Computed values

* amorphous In-Ga-Zn oxide (In:Ga:Zn = 3:1:2), O atom (bonded to 2 In and 1 Ga at 1.83 to 2.22 Å), defect-free, quenched sample 2: r²SCAN with semicore states (remark: such values missed their lab check; a learned potential made the glass) nuclear quadrupole coupling constant C_Q of ¹⁷O 4.61 MHz
* amorphous InGaZnO4 of low density (5.53 g/cm³), O atom (bonded to 3 In and 1 Zn; 3.11 Å from the defect) at interstitial H (charge -1; as a hydroxyl; nearest metals In at 2.5 Å, In at 2.7 Å, Ga at 2.9 Å, In at 3.0 Å and Ga at 3.0 Å): r²SCAN (remark: such values missed their lab check; a learned potential made the glass; it may ionize in a larger cell; metals trap two of the electrons, and in HSE06 such forms are almost never as stable as charge +1) nuclear quadrupole coupling constant C_Q of ¹⁷O 2.32 MHz, EFG tensor asymmetry 0.40
* non-crystalline In–Ga–Zn oxide with [In]:[Ga]:[Zn] = 2:1:1, O atom (bonded to 3 In and 1 Ga at 1.87 to 2.53 Å), defect-free, quenched sample 2: r²SCAN with semicore states (remark: such values missed their lab check; a learned potential made the glass) nuclear quadrupole coupling constant C_Q of ¹⁷O 2.51 MHz
* non-crystalline In–Ga–Zn oxide with [In]:[Ga]:[Zn] = 5:1:6, O atom (bonded to 2 In and 2 Zn; 3.37 Å from the defect) at interstitial H (charge -1; as a hydroxyl; nearest metals Zn at 2.4 Å, Ga at 2.5 Å, Zn at 2.6 Å, In at 2.8 Å and In at 3.0 Å): HSE06 on r²SCAN geometries (remark: such values missed their lab check; a learned potential made the glass; it may ionize in a larger cell; metals trap two of the electrons, and in HSE06 such forms are almost never as stable as charge +1) nuclear quadrupole coupling constant C_Q of ¹⁷O 2.94 MHz
* amorphous oxide of In and Ga in the atomic ratio 3:1, O atom (bonded to 1 In and 2 Ga at 1.86 to 2.14 Å), defect-free, quenched sample 2: r²SCAN (remark: such values missed their lab check; a learned potential made the glass) nuclear quadrupole coupling constant C_Q of ¹⁷O 6.43 MHz, EFG tensor asymmetry 0.49
* amorphous oxide of In and Zn in the atomic ratio 1:3, O atom (bonded to 2 In and 2 Zn; 3.80 Å from the defect) at an O vacancy holding two H (charge +2; as one H on metal and a hydroxyl; the missing O was bonded to 1 In and 3 Zn; nearest metals Zn at 2.0 Å, Zn at 2.3 Å, Zn at 2.4 Å, In at 2.4 Å and Zn at 3.2 Å): HSE06 on r²SCAN geometries (remark: such values missed their lab check; a learned potential made the glass) nuclear quadrupole coupling constant C_Q of ¹⁷O -2.04 MHz
* amorphous In-Ga-Zn oxide (In:Ga:Zn = 3:1:1), O atom (bonded to 2 In and 1 Ga at 1.78 to 2.12 Å), defect-free, quenched sample 4: r²SCAN (remark: such values missed their lab check; a learned potential made the glass) nuclear quadrupole coupling constant C_Q of ¹⁷O 5.41 MHz, EFG tensor asymmetry 0.57
* amorphous In-Ga-Zn oxide (In:Ga:Zn = 5:1:3), O atom (neighbours Zn at 1.84 Å (which has 4 O), In at 2.07 Å (5 O), In at 2.12 Å (5 O); 3.06 Å from the defect) at an O vacancy holding one H (charge +1; as H on metal; the missing O was bonded to 3 In and 1 Zn; nearest metals In at 1.9 Å, In at 2.5 Å, In at 2.5 Å, Zn at 2.6 Å and In at 3.3 Å): HSE06 on r²SCAN geometries (remark: such values missed their lab check; a learned potential made the glass; includes a lasting rearrangement of the glass) nuclear quadrupole coupling constant C_Q of ¹⁷O 5.35 MHz, EFG tensor asymmetry 0.27
* non-crystalline In–Ga–Zn oxide with [In]:[Ga]:[Zn] = 1:1:4, O atom (bonded to 1 In, 1 Ga and 2 Zn; 2.99 Å from the defect) at an O vacancy holding one H (charge -1; as H on metal; the missing O was bonded to 1 In, 1 Ga and 1 Zn; nearest metals Ga at 2.0 Å, In at 2.1 Å, Zn at 2.4 Å, In at 3.2 Å and Zn at 3.5 Å): HSE06 on r²SCAN geometries (remark: such values missed their lab check; a learned potential made the glass; it may ionize in a larger cell; metals trap two of the electrons, and in HSE06 such forms are almost never as stable as charge +1) nuclear quadrupole coupling constant C_Q of ¹⁷O -1.98 MHz
* non-crystalline In–Ga–Zn oxide with [In]:[Ga]:[Zn] = 1:1:2, O atom (bonded to 1 In and 3 Zn at 2.02 to 2.17 Å), defect-free, quenched sample 2: r²SCAN (remark: such values missed their lab check; a learned potential made the glass) nuclear quadrupole coupling constant C_Q of ¹⁷O 1.69 MHz, EFG tensor asymmetry 0.63
* amorphous In-Ga-Zn oxide (In:Ga:Zn = 4:1:1), O atom (bonded to 2 In, 1 Ga and 1 Zn; 2.58 Å from the defect) at interstitial H (charge -1; as H on metal; nearest metals Zn at 1.7 Å, In at 2.1 Å, Ga at 2.2 Å, In at 3.2 Å and In at 3.7 Å): r²SCAN (remark: such values missed their lab check; a learned potential made the glass; usually not the lowest form at this charge; includes a lasting rearrangement of the glass) nuclear quadrupole coupling constant C_Q of ¹⁷O -3.27 MHz, EFG tensor asymmetry 0.34
* amorphous In-Ga-Zn oxide (In:Ga:Zn = 10:1:1), O atom (bonded to 4 In at 2.17 to 2.59 Å), defect-free, quenched sample 2: HSE06 on r²SCAN geometries (remark: such values missed their lab check; a learned potential made the glass) nuclear quadrupole coupling constant C_Q of ¹⁷O 2.86 MHz
* non-crystalline In–Ga–Zn oxide with [In]:[Ga]:[Zn] = 1:2:1, O atom (bonded to 1 In and 2 Ga; 2.81 Å from the defect) at interstitial H (charge -1; as a hydroxyl; nearest metals Ga at 2.5 Å, Ga at 2.6 Å, Zn at 2.6 Å, In at 2.8 Å and Ga at 2.8 Å): LAK on r²SCAN geometries (remark: such values missed their lab check; a learned potential made the glass; it may ionize in a larger cell; metals trap two of the electrons, and in HSE06 such forms are almost never as stable as charge +1) nuclear quadrupole coupling constant C_Q of ¹⁷O 4.98 MHz
* amorphous oxide of In and Zn in the atomic ratio 1:1, O atom (bonded to 2 In and 2 Zn at 2.01 to 2.31 Å), defect-free, quenched sample 2: r²SCAN (remark: such values missed their lab check; a learned potential made the glass) nuclear quadrupole coupling constant C_Q of ¹⁷O 3.00 MHz, EFG tensor asymmetry 0.89
* non-crystalline In–Ga–Zn oxide with [In]:[Ga]:[Zn] = 1:3:2, O atom (bonded to 2 In and 1 Ga at 1.82 to 2.15 Å), defect-free, quenched sample 7: r²SCAN (remark: such values missed their lab check; a learned potential made the glass) nuclear quadrupole coupling constant C_Q of ¹⁷O 4.71 MHz, EFG tensor asymmetry 0.64
* amorphous In-Ga-Zn oxide (In:Ga:Zn = 1:4:1), O atom (bonded to 2 Ga and 1 Zn; 2.88 Å from the defect) at an O vacancy holding one H (charge -1; as H on metal; the missing O was bonded to 3 Ga; nearest metals Ga at 1.8 Å, Ga at 2.0 Å, Ga at 2.3 Å, In at 2.8 Å and Ga at 2.9 Å): HSE06 on r²SCAN geometries (remark: such values missed their lab check; a learned potential made the glass; metals trap two of the electrons, and in HSE06 such forms are almost never as stable as charge +1; includes a lasting rearrangement of the glass) nuclear quadrupole coupling constant C_Q of ¹⁷O 5.56 MHz